Calculated properties

| Crystal | Case | Method | Remark | Relative phase energy E − E(rutile) [meV per formula unit] |
|---|---|---|---|---|
| α-PbO2-type TiO2 with 2 Sc for Ti and 2 Ta for Ti in 8 formula units | lowest arrangement found, stress-free | r²SCAN+rVV10 | this method missed its lab check; these methods wrongly put other TiO2 phases below rutile; the α-PbO2-type cell's phonons weren't tested | -69.4 |
| α-PbO2-type TiO2 with 1 Lu for Ti and 1 Ta for Ti in 8 formula units | lowest arrangement found, stress-free | LDA | the same calculation in r2SCAN+rVV10 missed its lab check; functionals give different forms of the α-PbO2-type cell; these methods wrongly put other TiO2 phases below rutile; the α-PbO2-type cell's phonons weren't tested | -84.1 |
| anatase TiO2 with 1 Zn for Ti and 2 F for O in 8 formula units | lowest arrangement found, stress-free | HSE06 on r²SCAN+rVV10 geometries | the same calculation in r2SCAN+rVV10 missed its lab check; these methods wrongly put other TiO2 phases below rutile | -15.9 |
| α-PbO2-like TiO2 with 2 Ti → Al and 1 O vacancy per 12-formula-unit cell | most stable arrangement identified, cell fully relaxed at 0 GPa | LDA | the same calculation in r2SCAN+rVV10 missed its lab check; these methods wrongly put other TiO2 phases below rutile; the α-PbO2-type cell's phonons weren't tested | -6.6 |